Simulation summary

intermetallic Sr3Au2Ga3 (space group Cmcm, No. 63) was studied in r2SCAN, where its plasma frequency equals 2.96 eV, its root mean square (RMS) electron velocity on the Fermi surface equals 3.50 ×10⁵ m/s, its interconnect figure of merit ρλ equals 21.6 ×10⁻¹⁶ Ω m², its minimum plasma energy ħω_p equals 2.00 eV, its largest principal value of ωp equals 3.91 eV and its ρ0λ along the best axis equals 13.6 ×10⁻¹⁶ Ω m².

Within r2SCAN, TiVP2 (space group P-3m1) is found to have a plasma frequency of 2.62 eV, a root mean square (RMS) electron velocity on the Fermi surface of 2.64 ×10⁵ m/s, an interconnect figure of merit ρλ of 20.4 ×10⁻¹⁶ Ω m², a minimum plasma energy ħω_p of 2.14 eV, a largest principal value of ωp of 2.83 eV and a ρ0λ along the best axis of 17.3 ×10⁻¹⁶ Ω m².

Sc4BiPTe2 (space group P2/m) was studied in r2SCAN, where its plasma frequency equals 3.02 eV, its root mean square (RMS) electron velocity on the Fermi surface equals 4.02 ×10⁵ m/s, its interconnect figure of merit ρλ equals 22.7 ×10⁻¹⁶ Ω m², its minimum plasma energy ħω_p equals 2.44 eV, its largest principal value of ωp equals 3.59 eV and its ρ0λ along the best axis equals 16.4 ×10⁻¹⁶ Ω m².

intermetallic YbCu2 (space group Imma, No. 74) was studied in r2SCAN, where its plasma frequency equals 3.81 eV, its root mean square (RMS) electron velocity on the Fermi surface equals 4.14 ×10⁵ m/s, its interconnect figure of merit ρλ equals 14.8 ×10⁻¹⁶ Ω m², its minimum plasma energy ħω_p equals 3.59 eV, its largest principal value of ωp equals 4.18 eV and its ρ0λ along the best axis equals 12.1 ×10⁻¹⁶ Ω m².

Within r2SCAN, lanthanum iridium germanide (La2Ir5Ge4) (space group Fmmm, No. 69) is found to have a plasma frequency of 3.63 eV, a root mean square (RMS) electron velocity on the Fermi surface of 4.73 ×10⁵ m/s, an interconnect figure of merit ρλ of 19.6 ×10⁻¹⁶ Ω m², a minimum plasma energy ħω_p of 2.38 eV, a largest principal value of ωp of 5.29 eV and a ρ0λ along the best axis of 10.2 ×10⁻¹⁶ Ω m².

In2GeTe4 (space group I-42m) was studied in r2SCAN+rVV10, where its plasma frequency equals 0.27 eV, its root mean square (RMS) electron velocity on the Fermi surface equals 2.33 ×10⁵ m/s, its minimum plasma energy ħω_p equals 0.24 eV and its largest principal value of ωp equals 0.29 eV.

Within r2SCAN+rVV10, MgInBi2 (space group P4/mmm) is found to have a plasma frequency of 7.32 eV, a root mean square (RMS) electron velocity on the Fermi surface of 11.2 ×10⁵ m/s, an interconnect figure of merit ρλ of 10.9 ×10⁻¹⁶ Ω m², a minimum plasma energy ħω_p of 5.91 eV, a largest principal value of ωp of 7.94 eV and a ρ0λ along the best axis of 9.80 ×10⁻¹⁶ Ω m².

SrCuAl (space group P4/nmm) was studied in r2SCAN, where its plasma frequency equals 4.92 eV, its root mean square (RMS) electron velocity on the Fermi surface equals 6.16 ×10⁵ m/s, its interconnect figure of merit ρλ equals 13.5 ×10⁻¹⁶ Ω m², its minimum plasma energy ħω_p equals 3.08 eV, its largest principal value of ωp equals 5.61 eV and its ρ0λ along the best axis equals 10.6 ×10⁻¹⁶ Ω m².